{"compound": "TiRh7", "space_group": "Fm-3m", "method": "HSE06", "compression modulus [GPa]": 279}
{"compound": "Ta8Al", "space_group": "I4/mmm", "method": "PET-OMAD-S (machine-learned potential)", "compression modulus [GPa]": 177}